compound & space group & case & theory & remark & result \\
\hline
Hf$_{4}$Co & #87 & at 6 GPa & SevenNet-0 (machine-learned potential) & without LO-TO splitting & highest-frequency Γ mode without LO–TO splitting 131 1/cm \\
AuCuIn$_{2}$Te$_{4}$ & #121 & - & DFT-PBEsol & - & elastic stiffness coefficient c$_{44}$ 24.75 GPa; ν (Hill average) 0.342; speed of sound (longitudinal, polycrystalline) 3.337 km s⁻¹; transverse elastic wave velocity in the polycrystal 1.635 km s⁻¹; elastic Debye temperature θ$_{D}$ 173.9 K \\
ordered Sr$_{0.25}$Ba$_{0.75}$S & #123 & - & DFT-PBEsol & - & ε(0) 14.7 \\
K2HfBrI5 & I4mm & - & r²SCAN+SOC & - & m$_{h}$* (harmonic average over directions) 0.697 m₀ \\